Within HSE, CuIn₃Sb₂Te₂ in P4̄m2, no. 115 is found to have a V/N of 32.9 Å³ per atom.

Within PET-OMAD-S (machine-learned potential), NaBiS₂ in R3m, no. 160 is found to have a K0 of 40 GPa.

Ag₃VTe₄ in P4̄3m, no. 215 was studied in r²SCAN, where its V/N equals 32.9 Å³ per atom.

Hf₂ZrTaN₄ in P3m1, no. 156 was studied in GGA-PBEsol, where its electrical resistivity at 300 K equals 26.3 μΩ·cm.

ordered Hg₀.₂₅Zn₀.₇₅S₀.₂₅Te₀.₇₅ in Amm2, no. 38 was studied in r²SCAN, where its a-axis length equals 4.298 Å, its length of lattice vector b equals 8.542 Å, its c-axis length equals 12.12 Å, its crystal density equals 6.059 g/cc and its mean nearest-neighbor separation equals 2.520 Å.

ordered WVGe₁.₅Si₂.₅ in P4mm, no. 99 was studied in vdW-DF3-opt1, where its formation energy equals -0.23 eV atom⁻¹.

Within HSE, Ti₄AlAsN₂ in P6̄m2, no. 187 is found to have a density of states within about 0.2 eV of the Fermi energy of 0.333 states/eV per atom.

Sr₂YScAg₄Zn₂ in C222, no. 21 was studied in PET-OMat-S (machine-learned potential), where its V/N equals 25.1 Å³ per atom.